First-principles data

optB88-vdW//rev-vdW-DF2 predicts that the reaction HCOOH* → COOH* + H* on Ir(211) precovered with 1.6 hfac per nm² (1.82 nm² cell, hfac: hexafluoroacetylacetonate) (remark: the same calculation in rev-vdW-DF2 missed its lab check on clean surfaces' barriers; the barrier may be too high, as the path starts above the reactants' lowest state; the path may rise further; only an estimate, as no saddle converged) has an energy barrier for the surface reaction from the adsorbed initial state of 0.53 eV and a reverse activation barrier from the separately adsorbed products of 1.29 eV.

rev-vdW-DF2 gives the reaction dmap* → CH3N(CH3)CH2C(CH3)O* + H* on Ni/Si-terminated NiSi(111) precovered with 10.4 O per nm² (1.16 nm² cell, dmap: 1-dimethylamino-2-propoxide) (remark: this method missed its lab check on clean surfaces' barriers; the surface itself rearranges; the layer rearranges into a lower form than its reference; the layer has a lower arrangement that the search missed; counts from the reactant's rearranged layer; the search may have missed a lower arrangement of the layer; may include a further rebuilding of the surface) an energy barrier for the surface reaction from the adsorbed initial state of 1.80 eV.

rev-vdW-DF2 predicts that the reaction Mo(Cp)* → Mo(cyclo[CCHCHCHCH])* + H* on Si-terminated Mo5Si3(110) (remark: this method missed its lab check) has an energy barrier for the surface reaction from the adsorbed initial state of 1.45 eV.

rev-vdW-DF2 gives CCC* → C2* + C* on Ni(111) (remark: this method missed its lab check; the surface itself rearranges) an energy barrier for the surface reaction from the adsorbed initial state of 1.41 eV.

RPBE//rev-vdW-DF2 gives the reaction Hf(CH3O)(MeCp)2(NH2)* → Hf(CH3O)(MeCp)2* + NH2* on Hf/N-terminated HfN(100) an energy barrier for the surface reaction from the adsorbed initial state of 0.83 eV.

rev-vdW-DF2 gives the reaction cyclo[CCHCHCHCH]* → cyclo[CCCHCHCH]* + H* on Si-terminated PtSi(011) (axes b < a < c) precovered with 12.7 Pt per nm² (1.58 nm² cell) (remark: this method missed its lab check on clean surfaces' barriers; the surface itself rearranges; the layer rearranges into a lower form than its reference; an adsorbed state may be short-lived; the layer has a lower arrangement that the search missed; counts from the reactant's rearranged layer; the top may be too high, as its layer is in a higher form than the reactant's; the layer is metastable) an energy barrier for the surface reaction from the adsorbed initial state of 1.08 eV.

RPBE//rev-vdW-DF2 gives the reaction H2* → 2 H* on Si-terminated MnP-type RhSi(011) (axes b < a < c) precovered with 15.2 H per nm² (1.58 nm² cell) an energy barrier for the surface reaction from the adsorbed initial state of 0.42 eV, a reverse activation barrier from the separately adsorbed products of 0.13 eV and a change in transition-state energy from the clean surface, with both energies relative to the gas of 0.04 eV.

r2SCAN+rVV10//rev-vdW-DF2 predicts that the reaction Al(CH3)Br* → Al(CH3)* + Br* on Al-terminated D023-ZrAl3(110) (remark: the same calculation in rev-vdW-DF2 missed its lab check) has an energy barrier for the surface reaction from the adsorbed initial state of 0.08 eV.